DFT results

Formula & Symmetry & System & Theory & Remark & Result \\
\hline
alpha-MoO3 & Pnma & interstitial Cu & r2SCAN+rVV10 & - & Bader charge on Cu for defect charge state q = +3 1.40 e; Bader charge on Cu for defect charge state q = +2 1.29 e; Bader charge on Cu for defect charge state q = +1 1.00 e; Bader charge on Cu for defect charge state q = 0 0.95 e \\
CuCl(110) & - & top Cu atom (originally bonded to 3 Cl) carrying 1 hfac (the surface has 1 Cl fewer), 1.60 nm² cell & r2SCAN+rVV10 & the whole slab distorted, so it may not be the real surface & Bader partial charge on the copper atom 0.68 e; total Bader charge on the ligands -0.89 e; outward shift of the Cu atom -0.14 Å; d$_{min}$(Cu–surface) 2.21 Å; number of unbroken bonds between the Cu atom and the surface 2 \\
cubic ordered Mg$_{0.25}$Zn$_{0.75}$Se & P$\bar{4}$3m, #215 & copper at an interstitial site, alloy with an ordered atomic arrangement & r²SCAN & - & Bader charge on Cu for defect charge state q = +1 0.35 e \\